Calculated properties

orthorhombic Rb₂PdF₃Br (Amm2)
functional: PBEsol
remark: doubtful
CBM effective mass: 1.51 m_0

rhombohedral ordered Cd₀.₂₅Hg₀.₇₅S₀.₇₅Te₀.₂₅ (R3m)
functional: HSE06
CBM effective mass: 0.05 m_0

tetragonal Y₆ZnGeN₈ (P4̄2m)
functional: r²SCAN+D3(BJ)
CBM effective mass: 0.29 m_0

cubic Li₂ZnSi (F4̄3m)
functional: SCAN
CBM effective mass: 0.40 m_0

triclinic Na₄H₄TeS₃ (P1)
functional: PBEsol
CBM effective mass: 0.26 m_0

Au2SnS3 (Cc)
functional: PBEsol+D3(BJ)
CBM effective mass: 0.31 m_0

tetragonal Al₂CS (I4̄2d)
functional: LDA
CBM effective mass: 0.32 m_0

tetragonal ordered In₀.₄Ga₀.₄Al₀.₂P (I4̄m2)
functional: r2SCAN
CBM effective mass: 0.22 m_0

rhombohedral ZnSiO₃ (R3c)
functional: r²SCAN+D3(BJ)-ATM
CBM effective mass: 0.35 m_0

rhombohedral KNa₂BiBr₆ (R3)
functional: WC
CBM effective mass: 1.33 m_0

rhombohedral Na₂InSbBr₆ (R3)
functional: PBEsol
CBM effective mass: 0.80 m_0

monoclinic Ba₄SrAu₂S₂O₆ (C2/m)
functional: PBEsol
CBM effective mass: 0.55 m_0

orthorhombic CdAlAsO (Pca2₁)
functional: r2SCAN
CBM effective mass: 0.14 m_0

rhombohedral Pb₃Cl₃I₂Br (R3)
functional: LDA
CBM effective mass: 0.37 m_0

tetragonal Mg₂PbSiP₄ (I4̄)
functional: GLLB-SC
CBM effective mass: 0.38 m_0

orthorhombic ZrGeO₄ (Cmmm)
functional: LDA
CBM effective mass: 0.37 m_0